Simulation summary

Calculations on the gas-phase dissociative ionization e⁻ + GaMe(O2CH) → Ga(O2CH) + CH3⁺ + 2 e⁻ with B2GP-PLYP-D3(BJ)//ωB97X-D3(BJ) (remark: not checked against measurements) yield a thermodynamic threshold (T = 0 K) of 10.79 eV.

Calculations on an N atom (bonded to N, and to Ir of the surface) of intact adsorbed N2 on bare Ir(111) (coverage 0.98 per nm²) with r2SCAN ΔSCF on r2SCAN+rVV10 geometries yield a N 1s binding energy (referenced to the Fermi level, calibrated to one measured line) of 400.66 eV.

With HISS, we obtain for substitutional F at the O site in low-density amorphous InGaZnO4 (ρ = 5.24 g/cm³) (on a threefold-coordinated O site with Ga (1.86, 1.88 Å) and Zn (2.04 Å) neighbors in the pristine host) (remark: a learned potential made the glass; not checked against measurements; one site in one model) a transition level ε(+/-) measured down from the CBM of -0.37 eV.

With CCSD(T)//ωB97X-D3(BJ), we obtain for the gas-phase dissociative electron attachment e⁻ + HfF2Cl → HfFCl + F⁻ (remark: not checked against measurements; spin-contaminated) a thermodynamic threshold (T = 0 K) of 3.39 eV.